Calculated properties

Au in Fm-3m, Ca_Au at the (111) intrinsic stacking fault
functional: r2SCAN (VASP)
remark: not checked against measurements
segregation energy (on the site nearest the fault plane, negative if bound): -0.044 eV

I in place of one Si atom 3.0 Å below the Co/Si-terminated CoSi(100) surface
functional: rev-vdW-DF2
remark: this method missed its lab check on pure metals
segregation energy (from the like site 4.4 Å deep, negative if this site is favored): -0.44 eV

Ru in P63/mmc, titanium on a ruthenium site at an I1-type (0001) stacking fault
functional: r2SCAN meta-GGA
remark: not checked against measurements
segregation energy (on the site nearest the fault plane, negative if bound): -0.166 eV

Cu in Fm-3m, Cu-site Te at the energy barrier top for 1/2[1-10] shear on (110)
functional: RPBE on r2SCAN geometries
remark: not checked against measurements
segregation energy (on the site nearest the fault plane, negative if bound): -0.359 eV

Al in Fm-3m, La_Al at the (111) intrinsic stacking fault
functional: RPBE on rescaled r2SCAN geometries (VASP)
remark: not checked against measurements
segregation energy (on the site nearest the fault plane, negative if bound): -0.417 eV

As in place of one N atom 2.1 Å below the TiN(100) surface
functional: rev-vdW-DF2
remark: this method missed its lab check on pure metals; reference state: run without spin, though it may be magnetic
segregation energy (from the like site 4.3 Å deep, negative if this site is favored): -0.15 eV

GaN in P63mc, interstitial Li atom at the (10-10) inversion domain boundary (IDB* structure), defect charge of +1
functional: PBEsol on r2SCAN geometries
remark: not checked against measurements
segregation energy (on the lowest site in the fault, negative if bound): -0.362 eV

SiC in P63mc, one As atom replacing one Si atom at the (5,3)-type triple Shockley SF on (0001), 4H polytype, Zhdanov symbol read towards the Si-terminated face, charge state q = +1
functional: HSE06 on r2SCAN geometries (VASP)
remark: not checked against measurements; uncertain by about 0.01 eV from the potential step across the fault
segregation energy (on the site nearest the fault plane, negative if bound, from the bulk's cubic site, from the side of the polar fault on which the guest's energy is lower): 0.155 eV
segregation energy (on the lowest site near the fault, negative if bound, from the bulk's cubic site, from the side of the polar fault on which the guest's energy is lower): 0.085 eV